## amorphous 2:1:3 indium-gallium-zinc oxide, O atom (bonded to 2 In, 1 Ga and 1 Zn; 3.89 Å from the defect) at an O vacancy (charge +2; the missing O was bonded to 3 In and 1 Zn; nearest metals In at 2.1 Å, In at 2.4 Å, In at 2.7 Å, Zn at 2.8 Å and Zn at 3.4 Å)
r²SCAN results
remark: not checked against measurements; a learned potential made the glass; includes a lasting rearrangement of the glass; without the cell's charged background, about 0.2 eV higher per unit of positive charge; with the core hole its sign may differ
initial-state chemical shift of the O 1s binding energy from its mean in the defect-free film: 0.56 eV
initial-state O 1s core-level shift (CLS) from the same atom's binding energy in the pristine structure: -0.13 eV

## amorphous 10:1:1 indium-gallium-zinc oxide, O atom (bonded to 4 In; 3.95 Å from the defect) at interstitial H (charge -1; as H on metal; nearest metals In at 1.8 Å, Zn at 2.7 Å, In at 2.9 Å, In at 3.3 Å and Ga at 3.3 Å)
r²SCAN results
remark: not checked against measurements; a learned potential made the glass; the structure isn't a minimum in HSE06; usually not the lowest form at this charge; without the cell's charged background, about 0.2 eV higher per unit of positive charge; with the core hole its sign may differ
initial-state chemical shift of the O 1s binding energy from its mean in the defect-free film: -0.08 eV
initial-state O 1s core-level shift (CLS) from the same atom's binding energy in the pristine structure: -0.04 eV